amorphous ternary oxide containing indium and zinc in a mole ratio of 2 to 1, O atom (neighbours In at 2.09 Å (which has 5 O), In at 2.15 Å (6 O), In at 2.18 Å (5 O), In at 2.31 Å (6 O); 2.48 Å from the defect) at an O vacancy (charge +2; the missing O was bonded to 4 In; nearest metals In at 2.1 Å, In at 2.3 Å, In at 2.5 Å, In at 2.6 Å and In at 3.3 Å) by HSE06 on r²SCAN geometries (remark: such values missed their lab check; a learned potential made the glass) → ¹⁷O QCC (C_Q) 2.66 MHz, quadrupole asymmetry parameter η 0.88
interfacial N dangling bond backed by two Ga and one Al, with F added, in Si3N4 on the polar faces of Al0.25Ga0.75N, N-face Al0.25Ga0.75N(000-1)/Si3N4, interface no. 2, 1.1 Å on the Al0.25Ga0.75N side by hybrid DFT (HSE06) (remark: one site in one model; a metastable level; a lower structure may be missing; involves a charge at which the stack's own anions bond to each other; the carrier is trapped on other atoms nearby; this method missed its lab check) → ε(+4/+2) − E_VBM, Al0.25Ga0.75N 0.91 eV, ε(+2/+1) − E_VBM, Al0.25Ga0.75N 1.80 eV, ε(+2/0) − E_VBM, Al0.25Ga0.75N 1.57 eV
α-cristobalite SiO2(101) with 4.9 single silanols per nm², gain peak (mostly the O-H stretch of OH bonded to Si) in the infrared difference spectrum (after less before, reacting groups only, field normal to the surface, 20 cm-1 line width) of the step O-MoOCl3* + H2S → O-MoOCl2(SH)* + HCl (earlier: MoOCl4 binds at O-H and loses Cl as HCl), 1.6 nm² cell by r²SCAN+rVV10 (remark: not checked against measurements; the product may have lower forms) → ΔIIR gained per cell (equal-height single line) 23 km/mol
LaF3(0001), ligand transfer F* + AlCl2(CH3) → Cl* + AlFCl(CH3), which hands Cl to a top La atom (originally bonded to 9 F), 1.33 nm² cell by r²SCAN+rVV10 (remark: other bonds change too) → bond length of the newly formed Cl–La bond in the product state 3.11 Å
zinc-blende SiC (3C, F-43m) with 3.12% Zn substitution on the Si sublattice (1.5×10²¹ dopants/cm³), periodic dopants in charge state q = 0, undoped lattice parameters from r2SCAN, w/o SOC by HSE06 on r²SCAN geometries (remark: not checked against measurements; its carriers are neither clearly free nor bound; the valence band edge is ill-defined) → calculated lowest min.-spin in-gap IB mean energy, E − E_VBM 0.31 eV, calculated lower edge of the lowest minority-spin in-gap impurity band relative to the VBM 0.22 eV, calculated top of the lowest impurity band in the minority-spin channel in the band gap, measured from the valence band maximum 0.94 eV, filling of the lowest minority-spin dopant-induced band in the energy gap 100 %, Zn weight of the lowest minority-spin impurity band in the band gap 19 %, proportion of the lowest in-gap impurity band localised on the neighbours of Zn (minority spin) 44 %
monoclinic hafnium oxide (P2_1/c, #14), pair made of Sc at the Hf position and Si at the Hf position (Sc_Hf–Si_Hf), charge -2, spin 1/2, about C1 symmetry, nucleus: Si with 3 O at 1.66 to 1.68 Å, part of the defect and with the most spin by PBEsol on HSE06 geometries → Voronoi atomic spin population ρ 0.565 electrons
amorphous ternary oxide containing indium and zinc in a mole ratio of 5 to 1, O atom (neighbours Zn at 2.05 Å (which has 5 O), In at 2.14 Å (5 O), In at 2.17 Å (6 O), In at 2.17 Å (5 O); 3.39 Å from the defect) at an O vacancy (charge +2; the missing O was bonded to 3 In and 1 Zn; nearest metals Zn at 1.3 Å, In at 2.3 Å, In at 2.4 Å, In at 2.9 Å and Zn at 3.2 Å) by r²SCAN ΔSCF (remark: not checked against measurements; a learned potential made the glass; includes a lasting rearrangement of the glass; without the cell's charged background, about 0.2 eV higher per unit of positive charge) → ΔEB(O 1s) with respect to the pristine-film O average 0.42 eV
Rh2Si (rhodium silicide) (Pnma, #62), Co2Si prototype, b < a < c setting, pure shear stress on (010) along [001], other strains free to relax by DFT (r2SCAN) → ε⊥ (normal to the slip plane) at shear strain γ = 1.4% 0.0 %, ε⊥ (normal to the slip plane) at shear strain γ = 3.5% 0.1 %, ε⊥ (normal to the slip plane) at shear strain γ = 7% 0.5 %, ε⊥ (normal to the slip plane) at shear strain γ = 10.5% 1.0 %, ε⊥ (normal to the slip plane) at shear strain γ = 12.2% 1.1 %, ε⊥ (normal to the slip plane) at shear strain γ = 14% 1.0 %
bare wurtzite ZnO(10-10), ligand transfer O* + SiF4 → O-SiF3* + F*, which hands F to a top Zn atom (originally bonded to 3 O), 1.34 nm² cell by r²SCAN+rVV10 (remark: not checked against measurements; a higher saddle may lie on the way; the saddle covers only a later part of the step; the saddle covers only part of the step) → transition-state energy relative to the final state, ETS − EFS 0.02 eV
amorphous In2O3, In atom (bonded to 5 O at 2.08 to 2.16 Å), no defects, quench #7 by DFT (r2SCAN) (remark: such values missed their lab check, which had only other elements; a learned potential made the glass) → C_Q (e²qQ/h) of ¹¹⁵In 170 MHz, quadrupole asymmetry parameter η 0.83
an α-In2Se3-type monolayer of GaInSeTe2 (Te-Ga-Se-In-Te from the bottom), the polar form is the one with its fourfold metal below, uniform polarization reversal at fixed lattice by DFT (PBEsol) (remark: not checked against measurements; the gap closes away from the polar form, so it's sensitive to the k-mesh) → Eb (polar → reversed) 439.71 meV per 5-atom cell, reverse switching barrier (reversed → polar) 1.31 meV per 5-atom cell
baddeleyite (zirconia), interstitial O (O_i), μ_tot(q = -1) = 1 μB, μ_tot(q = -2) = 0 μB by hybrid DFT (HSE06) (remark: one charge is never the lowest (negative U); such energies were too low in their lab check) → vertical transition energy for radiative electron capture, initial charge state -1 1.34 eV, vertical absorption energy for exciting an electron from the defect at charge -2 to the conduction band 4.75 eV
Cl adatom on I-precovered, Al-terminated Al3Ta(110) (2.9 I/nm²), simulation cell of 1.4 nm² in the surface plane by RPBE//rev-vdW-DF2 (remark: the same calculation in rev-vdW-DF2 missed its lab check on clean surfaces) → Ead (negative = bound) -3.27 eV, change in adsorption energy relative to the clean surface (positive = weaker binding) 0.27 eV
polar Pca2₁ ZrO2 with cation-site Y and anion-site H fractions of 6.25% and 3.12% respectively, cell and ions relaxed to zero stress, single Zr30Y2O62H2 SQS cell by hybrid DFT (HSE06) (remark: not checked against measurements) → a-axis length 5.275 Å, lattice parameter b 5.070 Å, cell length c 5.103 Å
aluminum nitride (AlN), Ni at the Al position (Ni_Al), charge state -2, 1 unpaired electron, free-carrier scattering neglected, defect concentration 1×10²⁰ cm⁻³, directionally averaged by HSE06 (partly with r²SCAN force constants) + T-matrix and Boltzmann transport (remark: the same calculation in r2SCAN missed its lab check on dopants that give free carriers; the defect's scattering is probably a little low; leaves out scattering by the defect's spin or reorientation; rough, as an atom is too loosely held to be harmonic) → LTC at 300 K with the defect modelled solely by changes in interatomic force constants 139 W/m·K
the gas-phase dissociation Pt(OH)(hfac) → Pt(OH) + hfac, hfac: hexafluoroacetylacetonato by B2GP-PLYP-D3(BJ)//ωB97X-D3(BJ) (remark: not checked against measurements) → energy required to break the bond at T = 0 K 3.75 eV
single Ru adatom on 1L-MoTe2 by HSE06//r²SCAN+rVV10 (remark: the same calculation in r2SCAN+rVV10 missed its lab check on barriers; the adatom is metastable, as it's lower once it enters or rearranges the surface; the program warned about an electronic state) → Ed (hopping, easiest direction) 0.799 eV
Mo3Si (Pm-3n), Cr3Si-type structure, in tension along [100], other stresses relaxed by DFT (r2SCAN) (remark: not checked against measurements; in r2SCAN an instability sets in before the peak) → engineering tensile strain at peak stress 32.5 %
interstitial oxygen in amorphous indium gallium zinc oxide (In:Ga:Zn = 3:1:1), where, in charge state 0, a peroxide bond joins an O lying 2.23 and 2.26 Å from two In atoms to an O lying 2.08 Å from In and 2.14 Å from Ga by hybrid DFT (HSE06) (remark: a learned potential made the glass; not checked against measurements, and a related check on crystals missed; a single hole may be bound too weakly; one site in one model; includes a lasting rearrangement of the glass) → trap depth Ec − Et (0/-) -0.15 eV, trap depth Ec − Et (-/2-) 1.03 eV, trap level Et − Ev (-/2-) 1.36 eV
Ru at the Ta-terminated Cu(111)/B1-TaN(111) coincidence interface, areal solute density 1/0.72 nm⁻², commensurate 13:9 surface cells, θ = 13.9°, ε(TaN) = -2.3%, -2.3% by DFT (r2SCAN) (remark: not checked against measurements; an idealized interface, with no sites tried inside the TaN; the partner has distorted) → min E_seg vs. substitutional solute in bulk Cu (E_seg < 0: segregation favored) -0.81 eV
zirconium silicate (ZrSiO4) (I4_1/amd, #141), pair made of Al at the Si position and P at the Si position (Al_Si–P_Si), charge +1, spin 1/2, about Cs symmetry, nucleus: Si with 4 O at 1.63 Å, 3.32 Å from the atom with the most spin by hybrid DFT (HSE06) → Voronoi atomic spin population ρ -0.001 electrons
zinc-blende SiGe (F-43m, #216), interstitial Zn atom (Zn_i), an ordered alloy, charge +1, spin 1/2, about Td symmetry, nucleus: Ge with 4 Si at 2.40 to 2.41 Å, 4.9 Å from the atom with the most spin, mean of 4 alike by hybrid DFT (HSE06) (remark: the isotropic part lacks core polarization) → smallest-magnitude principal value of the ⁷³Ge hyperfine tensor -27.2 MHz, principal HFCC A(⁷³Ge), intermediate in magnitude -27.2 MHz, ⁷³Ge principal hyperfine coupling constant (largest in magnitude) -33.3 MHz
amorphous multicomponent oxide with In, Ga and Zn cations in a mole ratio of 1:3:6, Zn atom (bonded to 4 O; 3.39 Å from the defect) (the higher in coupling of 2 such) at an O vacancy holding one H (charge -1; as H on metal; the missing O was bonded to 1 Ga and 2 Zn; nearest metals Ga at 1.8 Å, Zn at 1.9 Å, Zn at 2.5 Å, Ga at 2.9 Å and Zn at 3.4 Å) by DFT (r2SCAN) (remark: such values missed their lab check; a learned potential made the glass; it may ionize in a larger cell; metals trap two of the electrons, and in HSE06 such forms are almost never as stable as charge +1) → C_Q(⁶⁷Zn) 19.9 MHz, quadrupole asymmetry parameter η 0.66
amorphous multicomponent oxide with In, Ga and Zn cations in a mole ratio of 2:3:1, 13 O atoms (those within 4 Å of the defect) at an O vacancy (charge +2; the missing O was bonded to 1 In, 2 Ga and 1 Zn; nearest metals Zn at 2.2 Å, Ga at 2.3 Å, Ga at 2.3 Å, In at 2.5 Å and Ga at 3.3 Å) by DFT (r2SCAN) (remark: not checked against measurements; a learned potential made the glass; includes a lasting rearrangement of the glass; without the cell's charged background, about 0.2 eV higher per unit of positive charge) → average defect-induced change in the initial-state O 1s binding energy of the same atoms 0.23 eV
near-interface Si dangling bond (back bonds: 2 Si, 1 O) in HfSiO4 on Si(001), 0.7 Å into the Si from interface 1, the upper (001) face of Si against HfSiO4, total charge 0, reaction: among the atoms of Si• + HCl, a step that breaks O-Hf and O-H and forms Si-H and Si-Cl by RPBE (remark: one path at one site in one model; a more direct path may be much lower; the start was held apart, and is no minimum; not checked against measurements) → ETS − EIS 0.35 eV
ZnEt2 adsorbed on bare Ge(111), with adatoms and rest atoms (2×2), molecular adsorbate, areal density 0.60 nm⁻² by RPBE-D3//r²SCAN+rVV10 (remark: the same calculation in r2SCAN+rVV10 missed its lab check; at best metastable, as a reacted form is lower in r2SCAN+rVV10) → energy of adsorption, negative when adsorption is favorable -0.58 eV
pristine Ta(110), surface Ta atom (bonded to 10 Ta, and to C and Ru of the adsorbate; level with the adsorbate-free surface's top heavy atom; one of 3 alike) beside the adsorbed product of the step Ru(dmbd)(CO)3 → Ru(dmbd)(CO)2* + CO* (dmbd = 2,3-dimethylbutadiene), adsorbed at an areal density of 0.81/nm² by PBEsol ΔSCF on r²SCAN+rVV10 geometries (remark: its lab check passed, but had no case like this; the product may have lower forms) → BE(Ta 4f7/2) relative to the Fermi edge with single-line experimental calibration 21.98 eV, ΔBE(Ta 4f7/2) vs. the substrate peak 0.41 eV
H adsorbed at the Si termination of MnP-type RhSi(011) (b < a < c axis convention) in the presence of 6.3 pre-adsorbed Cl per nm², simulation cell of 1.58 nm² in the surface plane by rev-vdW-DF2 → q_ads (Bader) -0.04 e, adsorption-induced work function change -0.01 eV, ω_max of the adsorbate (harmonic) 1955 cm^-1
ZnO (P63mc) with Ti on 6.25% of the Zn sites (2.6×10²¹ cm⁻³), periodic array of neutral dopants, at the undoped r2SCAN lattice, site symmetry m, no spin-orbit coupling by HSE06 on r²SCAN geometries (remark: not checked against measurements; another form is close in energy, and other methods may prefer it) → average position of the lowest majority-spin Ti d state in the conduction band above E_VBM 5.18 eV, lower edge of the lowest majority-spin Ti d band in the conduction band relative to the VBM 5.03 eV, top of the lowest majority-spin Ti d level in the conduction band above the valence band edge 5.48 eV, filling fraction of the lowest majority-spin Ti d level resonant with the conduction band 0.0 %, share on Ti of the lowest majority-spin Ti d level in the conduction band 74 %
aqueous cleavage of the Si-O bond of Si(OH)F2-OH by HO2⁻ (keeping its O-O bond), associative pathway, 3 additional explicit waters, etchant concentration 1 mol/L by DLPNO-CCSD(T)/CBS//B3LYP-D4 plus ωB97M-V/SMD solvation (remark: this method missed its lab check) → Gibbs free energy barrier at 25 °C (largest rise from the reactants or any preceding minimum, including off-path minima) 94.2 kJ/mol, per-bond log10 TST rate (rate in s⁻¹) for 1 M etchant at T = 25 °C -3.7
gallium nitride (GaN), pair made of Si at the Ga position and the Ga vacancy (Si_Ga–V_Ga), μ_tot(q = 0) = 2 μB, μ_tot(q = -1) = 1 μB by DD-r²SCAN (remark: the spin is unsure) → acceptor ionization energy (0/-) 1.78 eV, trap depth Ec − Et (0/-) 1.91 eV
gaseous Cr(CO)4(PF3), name: tetracarbonyl(trifluorophosphine)chromium by binary-encounter-Bethe (BEB) theory on Hartree-Fock orbitals with an ωB97M-V threshold (remark: not checked against measurements) → Maxwellian electron-impact ionization rate coefficient at Te = 2 eV 4.8e-16 m³/s, Maxwellian electron-impact ionization rate coefficient at Te = 3 eV 2.9e-15 m³/s, Maxwellian electron-impact ionization rate coefficient at Te = 5 eV 1.7e-14 m³/s, Maxwellian electron-impact ionization rate coefficient at Te = 10 eV 9.4e-14 m³/s